DFT results

With SevenNet-l3i5 (machine-learned potential), we obtain for a neutral As antisite on the Sn site (AsSn) in tetragonal SnSi2As4 (No. 111) (relative to the pure elements, supercell of 28 atoms) a formation energy of 0.3 eV.
Calculations on the (010) surface of SiC (Cm) (4.4 Å film) with GGA-PBEsol yield a mean distance to the nearest neighbour of 1.762 Å, a distance between the film's outermost nuclei of 4.122 Å and a shortest distance between two atoms of 1.536 Å.
With HSE, we obtain for orthorhombic Zr3Ni4BiAsSb2 (No. 23) a density of 8.005 g/cm³, a mean distance to the nearest neighbour of 2.533 Å, a lattice constant a of 5.970 Å, a lattice constant b of 6.099 Å, a lattice constant c of 11.80 Å and a mean distance from Bi to its 8 nearest neighbours of 2.846 Å.
Calculations on an atomically thin sheet of monoclinic Ti2Pt3S5Se5 (No. 8) (layer number N = 1) with r²SCAN+D3(BJ) (remark: doubtful) yield an electron affinity of 5.2 eV.
With HSE, we obtain for orthorhombic zirconium rhodium antimonide ZrRh8Sb2(001) surface (No. 71) (slab thickness = 12.1 Å) a work function of 4.9 eV.
Calculations on a neutral Fr vacancy in Fr2RuF6 (P-3m1) (27-atom cell) with r²SCAN yield a density of states within about 0.4 eV of the Fermi level of 0.213 states/eV per atom, a spin polarisation near the Fermi level of -100 %, a net spin moment of the cell of 7 μB and a largest spin moment on one atom of 1.496 μB.
With TM, we obtain for orthorhombic barium calcium zinc arsenide BaCaZnAs2(110) surface (No. 36) (slab thickness = 12.5 Å) (remark: doubtful: it includes the strain energy of another functional's geometry) a surface energy of 1.0 J/m².
Calculations on orthorhombic titanium palladium silicide TiPdSi(001) surface (No. 62) (slab thickness = 14.7 Å) with r²SCAN+D3(BJ) yield a surface energy of 2.8 J/m².
Calculations on a neutral Pd-on-Bi antisite in Pd5BiSe (P4/mmm) (28-atom cell, from the pure elements) with r²SCAN yield a formation energy of 0.9 eV.
With r²SCAN, we obtain for a neutral C antisite on the N site (CN) in triclinic MnHgC4N4S4 (No. 1) (relative to the pure elements, supercell of 28 atoms) a formation energy of 3.3 eV.
With r²SCAN, we obtain for an In dopant on a Pd site (InPd) (site 1 of 3) in tetragonal calcium palladium silver antimonide Ca2Pd4AgSb3 (No. 115) (12.5% In substitution) a lattice constant a of 4.422 Å, a lattice constant c of 11.42 Å, a mean distance from the doped site to its 4 nearest neighbours of 2.860 Å and a change in volume per atom of 2.063 %.
With mTASK, we obtain for an atomically thin sheet of monoclinic InSbS (No. 12) (2 monolayers) an ionization energy of 5.4 eV.
With PET-OMat-S (machine-learned potential), we obtain for orthorhombic Ir-Co-Ru compound Ir4CoRu4 (No. 44) a shear modulus (Hill average) of 201.2 GPa, a Young's modulus (Hill average) of 493.1 GPa, a highest zone-centre vibration of the computed cell of 222.4 cm⁻¹, an energy of mixing from Ir4Co5 and Ir4Ru5 in the I4/mmm structure of 18.45 meV/atom, a Poisson's ratio (Hill average) of 0.226 and a longitudinal speed of sound in a polycrystal of 5.864 km/s.
With HSE, we obtain for tetragonal barium strontium titanium sulfide BaSrTiS4 (No. 107) a lattice constant a of 4.714 Å, a lattice constant c of 15.35 Å, a density of 3.904 g/cm³, a mean distance to the nearest neighbour of 2.580 Å and a mean distance from Ti to its 6 nearest neighbours of 2.394 Å.
With r²SCAN+D3(BJ)-ATM, we obtain for the (010) surface of MgCd5Te6 (Cm) (6.9 Å film) an electron affinity of 3.5 eV.
With rev-vdW-DF2, we obtain for tetragonal strontium gallium aluminum sulfide SrGaAlS4 (No. 125) an electron effective mass of 0.37 electron masses.
Calculations on a neutral As antisite on the Ga site (AsGa) (site 3 of 7) in monoclinic ordered Ga0.875Al0.125As (No. 8) (relative to the pure elements, supercell of 48 atoms) with WC (remark: doubtful: it includes the strain energy of another functional's geometry) yield a formation energy of 2.1 eV.
With HSE, we obtain for a neutral Bi-on-Mo antisite (5-fold site) in CuBiMo2O8 (P1) (36-atom cell) (remark: doubtful) a computed widest gap near the Fermi level of 2.238 eV.
With LDA, we obtain for rhombohedral Mo-Ru compound Mo2Ru5(11-20) surface (No. 166) (slab thickness = 5.4 Å) a density of states within about 0.2 eV of the Fermi level of 1.230 states/eV per atom.
With PET-OMat-S (machine-learned potential), we obtain for a neutral native La interstitial (La_{i}) in rhombohedral La-Au-Ag-Ga compound LaAu4AgGa2 (No. 166) (relative to the pure elements, supercell of 32 atoms) a formation energy of 0.9 eV.
With LDA, we obtain for the (001) surface of Ti4VN4 (I4/m) (6.3 Å film) a magnetic moment of 0.0 μB per atom.
With SCAN, we obtain for trigonal ordered Cs0.5K0.5NaTe (No. 164) (remark: doubtful: it includes the strain energy of another functional's geometry) a formation energy of -1.2 eV per atom.
Calculations on hexagonal Au-Cu compound Au5Cu(10-10) surface (No. 189) (slab thickness = 8.5 Å) with r²SCAN+SOC yield a computed band gap of 0.0 eV.
Calculations on a Bi dopant on an As site (BiAs) in rhombohedral Co3AsO8 (No. 166) (1 of 4 replaced) with GGA-PBEsol yield a substitution energy of 2.0 eV.